{"formula": "CuSO4·H2O", "sg": "P-1", "xc": "r²SCAN", "elastic modulus c44 [GPa]": 24.1, "elastic modulus c55 [GPa]": 25.4, "elastic modulus c66 [GPa]": 25.9, "elastic modulus c14 [GPa]": -7.6, "elastic modulus c15 [GPa]": 3.9, "elastic modulus c16 [GPa]": -6.1}
{"formula": "La4MgIr", "sg": "F-43m", "xc": "r²SCAN", "elastic modulus c11 [GPa]": 67.5, "elastic modulus c12 [GPa]": 37.1, "elastic modulus c44 [GPa]": 20.7}
{"formula": "AgCu3", "sg": "P-1, triclinic", "xc": "r²SCAN", "elastic modulus c11 [GPa]": 213, "elastic modulus c12 [GPa]": 96.1, "elastic modulus c13 [GPa]": 119, "elastic modulus c22 [GPa]": 218, "elastic modulus c23 [GPa]": 114, "elastic modulus c33 [GPa]": 181}
{"formula": "AgCuLa", "sg": "C2/m, monoclinic", "xc": "r²SCAN", "elastic modulus c46 [GPa]": 5.0}
{"formula": "ZnAu3Mg2Sc2", "sg": "P-4m2, tetragonal", "xc": "r²SCAN", "elastic modulus c11 [GPa]": 162, "elastic modulus c12 [GPa]": 46.1, "elastic modulus c13 [GPa]": 82.9, "elastic modulus c33 [GPa]": 127, "elastic modulus c44 [GPa]": 57.3, "elastic modulus c66 [GPa]": 20.2}
{"formula": "Na3B6O10Cl", "sg": "P212121, orthorhombic", "xc": "r²SCAN", "elastic modulus c44 [GPa]": 26.8, "elastic modulus c55 [GPa]": 31.6, "elastic modulus c66 [GPa]": 37.4}
{"formula": "Sr2Pd3", "sg": "Immm", "xc": "r²SCAN", "elastic modulus c44 [GPa]": 17.6, "elastic modulus c55 [GPa]": 14.1, "elastic modulus c66 [GPa]": 40.5}
{"formula": "Y5Rh6In", "sg": "Immm", "xc": "r²SCAN", "elastic modulus c44 [GPa]": 44.8, "elastic modulus c55 [GPa]": 37.2, "elastic modulus c66 [GPa]": 42.7}
{"formula": "LiAlTe2", "sg": "I-42d", "xc": "r²SCAN+rVV10", "elastic modulus c11 [GPa]": 44.8, "elastic modulus c12 [GPa]": 20.9, "elastic modulus c13 [GPa]": 28.1, "elastic modulus c33 [GPa]": 44.0, "elastic modulus c44 [GPa]": 22.0, "elastic modulus c66 [GPa]": 15.5}
{"formula": "RhNiF4", "sg": "P-1, triclinic", "xc": "r²SCAN+U", "elastic modulus c11 [GPa]": 121, "elastic modulus c12 [GPa]": 75.7, "elastic modulus c13 [GPa]": 95.6, "elastic modulus c22 [GPa]": 153, "elastic modulus c23 [GPa]": 92.3, "elastic modulus c33 [GPa]": 163}
{"formula": "IrSnCaO6", "sg": "P-31c, trigonal", "xc": "r²SCAN", "elastic modulus c11 [GPa]": 236, "elastic modulus c12 [GPa]": 119, "elastic modulus c13 [GPa]": 65.6, "elastic modulus c33 [GPa]": 100, "elastic modulus c44 [GPa]": 47.9, "elastic modulus c15 [GPa]": 9.9}
{"formula": "BiAsTe3", "sg": "P21/m, monoclinic", "xc": "r²SCAN+rVV10", "elastic modulus c46 [GPa]": 6.1}